Computed values

crystal  symmetry  system  theory  remark  result
HgNa2K2As2  R-3m  -  LDA  without LO-TO splitting  highest phonon wavenumber at q = 0 (without LO–TO splitting) 261 cm⁻¹
Zn2Ni3As  R-3m  -  optB88-vdW  -  calculated band gap 0.0 eV
AlIn5P4Sb2  P3m1  [1-100] axis strained uniaxially by -1.5%  r²SCAN  -  atomic volume 28 A^3/atom
Hg3Cd4S6Se  R3m  under 2 GPa  PET-MAD-S 1.6+D3(BJ) (machine-learned potential)  -  atomic volume 25 A^3/atom
Mg3SrBaO5  Imm2  -  SevenNet-0 (machine-learned potential)  doubtful: the cell and its end members may not have kept one structure  enthalpy of mixing ΔH_mix from the Immm end members Sr2Mg3O5 and Ba2Mg3O5 10.75 meV atom⁻¹
ZnPt2Rh  Cmmm  -4.5% biaxial strain parallel to (001), zero out-of-plane strain  HSE  -  lowest zone-center optical phonon frequency (negative if imaginary) 84.62 cm⁻¹
AuZn5  P-62m  -1.5% biaxial strain in the (0001) plane  GGA-PBEsol  -  lowest zone-center optical phonon frequency (negative if imaginary) 77.12 cm⁻¹
SiTe2  Ibam  -1.5% biaxial strain in the (001) plane  LDA  without LO-TO splitting  highest phonon wavenumber at q = 0 (without LO–TO splitting) 397 cm⁻¹
ZnRh3  Pm-3m  -  vdW-DF2  -  E_form -0.2 eV/atom
Zr2Al  P63/mmc  on the lattice of Ti2Al  r²SCAN  -  mean density of states in a window of roughly ±0.2 eV centred on E_F 0.689 states/eV per atom
ordered Hf0.5Zr1.5SnN  P3m1  -  GGA-PBEsol  -  C33 265.4 GPa; C44 96.47 GPa; ν_H 0.281; speed of sound (longitudinal, polycrystalline) 5.393 km/s; aggregate shear-wave velocity V_S 2.974 km/s; θ_D from elastic constants 385.9 K
BaSr2Pb3Se5S  P1  -  GGA-PBEsol  -  B_0 49 GPa